Calculated properties

Li$_{2}$NbVS$_{4}$ (P$\bar{6}$m2, No. 187), same cell size and shape as Li$_{2}$NbVSe$_{4}$ by DFT (r2SCAN) → calculated band gap 0.0 eV
Ba$_{2}$AgLiTe$_{2}$F$_{2}$ (P$\bar{4}$m2, No. 115) by G0W0+BSE → reflectance (589 nm) 16.96 %, refractive index at 589 nm 2.400
AuBe5-type UNi$_{5}$ by GAM (remark: without LO-TO splitting) → highest-frequency Γ mode without LO–TO splitting 382 cm⁻¹
Pd5Ge (Cmme) by DFT (r2SCAN) → crystal density 11.30 g/cm3, average nearest-neighbor distance 2.683 Å, cell parameter a 5.619 Å, unit-cell edge length b 7.367 Å, lattice parameter c 8.583 Å, average distance from the Ge site to its 12 nearest neighbors 2.751 Å
Bi$_{2}$Al$_{3}$P$_{3}$S$_{3}$ (Pmm2, No. 25) by DFT (PBEsol) → volume 25 A^3/atom
Ni$_{2}$PtAl$_{5}$ (Imm2, No. 44) by BEEF-vdW → electronic density of states near the Fermi level (within about 0.2 eV) 0.294 states/eV per atom
W$_{2}$Pt$_{4}$Ni$_{3}$ (C2/m, No. 12) by DFT (PBEsol) → enthalpy of formation -0.3 eV per atom
Nb$_{2}$CSe$_{2}$ (R$\bar{3}$m, No. 166), biaxially strained by +2% in the (0001) plane by OFR2 (remark: doubtful: the average over energy may be far from the value at the Fermi level itself, and can even change the other way) → electronic density of states near the Fermi level (within about 0.2 eV) 0.259 states/eV per atom
MgBeMn$_{2}$Te$_{4}$ (Cm, No. 8), uniaxial [010] strain of +4.5% by hybrid DFT (HSE06) → calculated band gap 2.6 eV
InMgTiCl$_{6}$ (P312, No. 149) by SevenNet-l3i5 (machine-learned potential) → volume 28 A^3/atom
La$_{4}$Zn$_{3}$ (R$\bar{3}$, No. 148) by SOGGA (remark: doubtful: it includes the strain energy of another functional's geometry) → enthalpy of formation -0.2 eV per atom
Sc$_{3}$Hf$_{2}$TaPt$_{6}$ (Cmmm, No. 65) by DFT (r2SCAN) → calculated band gap 0.0 eV
Ca$_{2}$Ti$_{2}$O$_{5}$ (P4/mmm, No. 123) by MACE-MPA-0 (machine-learned potential) → volume 13 A^3/atom
LaMnNP (P4/nmm, No. 129), ISPIN = 1 by DFT (PBEsol) → electronic density of states near the Fermi level (within about 0.4 eV) 0.630 states/eV per atom, total energy relative to the ferromagnetically initialized calculation 32.53 meV per Mn atom
Lu$_{3}$Ru$_{2}$Pt (P4/mmm, No. 123) by WC → electronic density of states near the Fermi level (within about 0.2 eV) 0.453 states/eV per atom
TiSnPtSe$_{6}$ (R3, No. 146), same cell size and shape as TiSnPtS$_{6}$ by rev-vdW-DF2 → electronic density of states near the Fermi level (within about 0.2 eV) 0.272 states/eV per atom
LuTi$_{3}$C$_{3}$ (Cc, No. 9) by TASK → calculated band gap 0.0 eV
Y$_{3}$CuSe$_{6}$ (P$\bar{1}$, No. 2), uniaxial [001] strain of +1% by DFT (r2SCAN) → longest Y–neighbour distance in the first coordination sphere 3.032 Å, ⟨ε$_{⊥}$⟩ -0.318 %
Sc$_{2}$CoCrO$_{6}$ (R$\bar{3}$, No. 148) by DFT (PBEsol) → enthalpy of formation -2.5 eV per atom
La2PdAgO6 (R-3) by SevenNet-l3i5 (machine-learned potential) (remark: without LO-TO splitting) → highest-frequency Γ mode without LO–TO splitting 514 cm⁻¹
zinc blende BeS (F$\bar{4}$3m, No. 216), biaxially strained by -1% in the (001) plane by vdW-DF3-opt2 → calculated E$_{g}$^dir 5.583 eV
TaW$_{3}$S$_{5}$Te$_{3}$ (Pm, No. 6) by DFT (LDA) (remark: doubtful: it includes the strain energy of another functional's geometry) → enthalpy of formation -0.7 eV per atom
MgCo$_{2}$BiO$_{6}$ (R3, No. 146) by PBEsol+DMFT → maximum PM-phase persistent d-shell moment 0.464 Bohr magnetons, largest equal-time local magnetic moment of any d shell 1.393 Bohr magnetons, QP mass enhancement 1.446
MgY2SiN4 (I-42m) by SevenNet-0 (machine-learned potential) → second-order elastic constant C$_{44}$ 48.45 GPa, ν$_{VRH}$ 0.347, v$_{L}$ (polycrystal) 6.627 km s⁻¹, polycrystalline shear wave velocity 3.207 km s⁻¹, θ$_{D}$^el 436.0 K